| formula | space group | case | method | result |
|---|---|---|---|---|
| ordered MgS0.5Te0.5 | Cm, #8 | - | r²SCAN | energy relative to the I-42d ordering 42.37 meV/atom |
| chalcopyrite-type ZnSiP2 | - | - | optB88-vdW | volume per atom 20 Å3/atom |
| CdO | Fm-3m | +2% biaxial strain in the (001) plane, other dimensions held | PET-OMat-S (machine-learned potential) | strain-induced change in total energy 8.609 meV/atom; average in-plane normal stress (+ tensile, − compressive) 4.787 GPa |
| BaPbTa2O6 | P4/mmm, #123 | - | HSE | theoretical electronic band gap 0.0 eV |
| InGa3Al4N8 | P3m1, #156 | - | PET-MAD-S 1.6 (machine-learned potential) | volume per atom 11 Å3/atom |
| TiMo5Ir2 | P-4m2, #115 | +1.5% strain applied along the [100] axis | r²SCAN | volume per atom 15 Å3/atom |
| Ba3Ni2O5 | Immm, #71 | - | GGA-PBEsol | density of states within about 0.2 eV of the Fermi energy 0.690 states/eV per atom; spin polarization P close to the Fermi level -48.85 %; maximum spin magnetic moment on a single atom 0.252 μ_B |
| Ga2Se3S2 | Cm, #8 | - | PET-OMAD-S (machine-learned potential) | bulk modulus B_0 27 GPa |